First-principles data

Crystal	Space group	Case	Method	Remark	Result
Ge(111)-Cl surface	-	reaction H(g) + Cl* → HCl(g) (abstraction by a radical) at a surface Ge atom, 1.25 nm² cell	transition-state theory on HSE06-D3(BJ)//r2SCAN+rVV10 with a CCSD(T) cluster correction	r2SCAN+rVV10 missed its lab check on barriers	log10 of the number of barrier crossings per second per free site from the gas at 1 Torr, 300 °C 4.4; log10 of the number of barrier crossings per second per free site from the gas at 1 Torr, 400 °C 4.7; log10 of the number of barrier crossings per second per free site from the gas at 1 Torr, 500 °C 4.9
stepped W(110) surface with a single Rh adatom at a close-packed step	-	-	r2SCAN+rVV10	this method missed its lab check on metal adatoms; the slab's magnetism may be an artefact	step-foot adsorption energy, E_ads = E(slab+atom) − E(slab) − E(atom) -6.506 eV
a-SiO2 (4.1 OH/nm²)	-	C atom (in C3H8ClOSi; bonded to 2 H and 2 C) of the adsorbed product of the step O-Si(nPr)Cl2* + H2O → O-Si(nPr)Cl(OH)* + HCl (earlier: Si(nPr)Cl3 binds at O-H and loses Cl as HCl), coverage 0.69 per nm²	r2SCAN ΔSCF on r2SCAN+rVV10 geometries	its lab check passed, but had no case like this; one small patch, and a learned potential made the glass; the surface is metastable, as it has a lower form; the product may have lower forms	C 1s XPS binding energy referred to the vacuum level of the surface before adsorption and calibrated to a single measured peak 290.34 eV
Mg-Zr co-doped wurtzite GaN with 16.7% Mg and 16.7% Zr on the cation sites	-	(0001) film at +2% biaxial strain, one quasi-random Ga32Mg8Zr8N48 cell, single domain	r2SCAN+rVV10	not checked against measurements	e33 piezoelectric coefficient 2.43 C/m²; e31 piezoelectric coefficient -0.37 C/m²; e15 piezoelectric coefficient -0.17 C/m²; e31,f piezoelectric coefficient of a substrate-clamped film -1.61 C/m²
loss of SH from ZnH(SH) to give ZnH in the gas phase	-	-	ωB97M-V//ωB97X-D3(BJ)	not checked against measurements	BDE(0 K) 3.68 eV
surface step SiI3OC(CH3)(CHC(CH3)(O))* → SiI2OC(CH3)(CHC(CH3)(O))* + I* on the Si-terminated CoSi2(111) surface	-	-	harmonic transition-state theory on r2SCAN+rVV10//rev-vdW-DF2	the same calculation in rev-vdW-DF2 missed its lab check on barriers	log10 kb (s⁻¹ per site, unit coverages) at 300 °C -7.1; log₁₀ of the surface reaction probability per collision from the gas phase at 300 °C 0.0
transformation of HCl plus GeF(OH)2(OSiH3) into SiH3(OH) plus GeFCl(OH)2 under aqueous conditions	-	undissociated molecules at 1 mol/L in pure water, no explicit solvent	ωB97M-V/SMD//B3LYP-D4	checked against only a few measurements	reaction free energy at 25 °C -24.6 kJ mol⁻¹; ΔE_rxn (electronic) -26.6 kJ mol⁻¹
a-Al2O3 (7.2 OH/nm²)	-	reaction O-H* + AlMe3 → O-AlMe2* + CH4 (AlMe3 = trimethylaluminium) at a full inhibitor layer of acetic acid (bound by AcOH + OH* → C2H3O2* + H2O; 5.4 per nm²), less one molecule per cell,, 1.11 nm² cell, gas at 10 Pa	transition-state theory on HSE06-D3(BJ)//r2SCAN+rVV10	not checked against measurements; one patch of a glass that a learned potential made; the reference layer relaxed to a lower form; the slab has a lower form; with estimated vibrations	kB T² d ln k_des/dT for the gaseous product at 250 °C 0.02 eV; log10[k_des(product) (s⁻¹)] at 250 °C 12.9
tetragonal P42/nmc phase of ZrO2 with 6.25% Ce on cation sites, the dopants filling neighbouring cation planes one after another, planes normal to the polar phase's c axis	-	stress-free, Zr30Ce2O64 cell	DFT (PBEsol)	-	pseudocubic short-axis length 5.090 angstrom; intermediate edge length of the pseudocubic cell 5.092 angstrom; largest of the three pseudocubic cell lengths 5.192 angstrom
monoclinic hafnia	-	Ni dopant on a Hf site, net spin 2 μB at charge +2 and 1 μB at charge +1	DFT (r2SCAN)	the same atoms are lower as another defect; one charge would lose its carrier to a band; such values missed their lab check	accepting-mode phonon energy ħΩ for charge state +2, along the +2/+1 configuration coordinate 22 meV; ΔE_rel at q = +1, initial geometry q = +2 0.62 eV; Huang–Rhys factor in charge state +1, starting from the geometry of charge state +2 15; accepting-mode phonon energy ħΩ for charge state +1, along the +2/+1 configuration coordinate 28 meV; PL FWHM (0 K, electron capture, initial charge +2) 0.40 eV
WSi2 (tungsten disilicide)	I4/mmm	Mo dopant on a W site, rich limits set by the pure elements or spontaneous vacancies, ignoring other compounds	RPBE on r2SCAN geometries	not checked against measurements; may not be converged with the cell's size	Mo impurity formation energy in the W-rich limit, referenced to bulk Mo -0.48 eV; Mo impurity formation energy in the Si-rich limit, referenced to bulk Mo -1.39 eV
amorphous oxide with a metal composition of In:Ga:Zn = 4:2:3	-	O atom (bonded to 2 In and 2 Ga at 1.89 to 2.42 Å), defect-free, quenched sample 4	r2SCAN with semicore states	such values missed their lab check; a learned potential made the glass	¹⁷O quadrupole coupling C_Q (eQV_zz/h) -2.11 MHz
β-Si3N4(0001) with 6.0 NH2 and 6.0 NH per nm², after adsorbing 1.3 HF per nm²	-	1.50 nm² cell	rev-vdW-DF2//r2SCAN+rVV10	-	vacuum level shift relative to the unmodified surface, referenced to the electrostatic potential deep in the slab 0.44 eV
amorphous oxide with a metal composition of In:Ga:Zn = 2:1:2	-	O atom (bonded to 1 In, 1 Ga and 2 Zn; 2.79 Å from the defect) at interstitial H (charge -1; as H on metal; nearest metals Zn at 1.5 Å, Zn at 1.9 Å, Zn at 2.3 Å, In at 2.7 Å and Zn at 3.3 Å)	DFT (r2SCAN)	not checked against measurements; a learned potential made the glass; usually not the lowest form at this charge; includes a lasting rearrangement of the glass; without the cell's charged background, about 0.2 eV higher per unit of positive charge; with the core hole its sign may differ	O 1s binding energy shift in the initial-state approximation, relative to the O mean in the pristine film 0.18 eV; O 1s BE shift (initial state only, same atom, defective minus pristine) -0.18 eV
gas-phase dissociative ionization e⁻ + Rh(allyl)(CO)3 → Rh(CO)3⁺ + allyl + 2 e⁻	-	-	ωB97M-V//ωB97X-D3(BJ)	not checked against measurements	thermodynamic energy threshold E_thr at 0 K 9.58 eV
near-interface V_O for SiO2 on the polar c-plane faces of 4H-SiC	-	0.4 Å into the amorphous SiO2 from interface 2, the C face, (000-1), of 4H-SiC against SiO2, total charge +1, reaction: among the atoms of Si-H-C, a step that breaks C-H and forms C-Si and O-H	hybrid DFT (HSE06)	one path at one site in one model; a more direct path may be much lower; the products have a lower arrangement; not checked against measurements	reverse activation energy 0.39 eV
first intermediate in the aqueous cleavage of the Si-N bond of Si(NHSiH3)3-NH2 (a cluster model of silicon nitride) by OH⁻ with N(CH3)4⁺	-	3 further explicit waters, etchant at 1 mol/L, its parts already together, associative path; at this point: adduct	ωB97M-V/SMD//B3LYP-D4	-	Wiberg bond index of the Si–N bond to the leaving group 0.69; IAO net charge q(Si) of the central atom 1.68 e; leaving-nitrogen IAO charge -0.98 e; Wiberg bond index of the newly formed Si–O bond 0.47
an antiparallel bilayer of PtSe2 sliding from AbC AcB to AbC BaC stacking	-	under a vertical pressure of 8 GPa, sites lettered from the bottom, anions in capitals	optB86b-vdW	not checked against measurements; sensitive to the choice of valence shells	line energy of a shear domain wall in the Frenkel-Kontorova model 1.624 eV/nm; Frenkel-Kontorova tensile soliton energy 2.709 eV/nm; tensile domain-wall width w from the Frenkel-Kontorova (FK) model 2.51 nm
freestanding (001)-oriented Hf0.5Zr0.5O2 thin film 8 cation layers thick, cut from the ferroelectric orthorhombic Pca2_1 phase	-	polar axis c, Hf and Zr in alternate planes, with 2 × (O replaced by 2 F) on each face per 26 Å² cell, faces named by its polarization as cut	r2SCAN+rVV10	not checked against measurements; the film left that phase as it relaxed, and what it became depends on the search; the k-mesh can miss a band edge	ionization potential E_vac − E_VBM at the positively polarized surface 7.80 eV; ionization potential of the negatively polarized surface 7.81 eV; P+ surface electron affinity 3.45 eV; P− surface electron affinity 3.46 eV; calculated band gap (counting any surface states) 4.35 eV
wurtzite AlN with Er on 50% of the cation sites	-	stress-free, one quasi-random Al24Er24N48 cell, single domain	DFT (r2SCAN)	not checked against measurements	e33 piezoelectric coefficient 2.53 C/m²; e31 piezoelectric coefficient -0.70 C/m²; e15 piezoelectric coefficient -0.23 C/m²; e31,f piezoelectric coefficient of a substrate-clamped film -2.41 C/m²
[SeO4]²⁻(aq)	-	tetrahedral, singlet	ωB97M-V/SMD//B3LYP-D4 with 12 explicit outer waters	-	mean total intrinsic atomic orbital (IAO) charge of the outer-shell waters -0.58 e
bare (111) face of copper	-	reaction SiMe(NMe2)3 → C7H20N3Si* + H* (by C-H scission; SiMe(NMe2)3 = tris(dimethylamino)(methyl)silane), 0.88 nm² cell	r2SCAN+rVV10	-	C–H separation at the saddle point for the bond that breaks 2.09 angstrom; lower limit of the transition-state imaginary frequency 67 1/cm; zero-point energy correction to the transition-state energy relative to the separated reactants -0.14 eV
HSCH2CH2S⁺ (rearranged) + H + 2e⁻ channel in the electron ionization of gas-phase HSCH2CH2SH	-	parent molecule: 1,2-ethanedithiol	CCSD(T)//ωB97X-D3(BJ)	not checked against measurements	thermodynamic energy threshold E_thr at 0 K 10.41 eV
Lu6 Mo1 Sb2	P-62m	r2SCAN structure	hybrid DFT (HSE06)	without dispersion, so weakly bound layers or chains may lie too far apart	ballistic-limit conductance per cross-sectional area, current crossing the (0001) plane 0.0364 ×10¹⁵ S/m²; ballistic-limit conductance per cross-sectional area, current crossing the (10-10) plane 0.0613 ×10¹⁵ S/m²; ballistic-limit conductance per cross-sectional area, current crossing the (11-20) plane 0.0627 ×10¹⁵ S/m²; ballistic-limit conductance per cross-sectional area, current crossing the (10-11) plane 0.0448 ×10¹⁵ S/m²